{"formula": "an O vacancy near the interface of amorphous HfO2 on amorphous In3GaZn2O8", "case": "0.5 Å into the amorphous In3GaZn2O8 from interface 1, at a site bonded to 1 Ga + 1 Hf + 1 Zn", "xc": "HISS", "remark": "one site in one model; the glass itself may hold the carrier; a lower structure may be missing; the same calculation in HSE06 missed its lab check", "Et − Ev (+2/0), a-In₃GaZn₂O₈ [eV]": 2.32}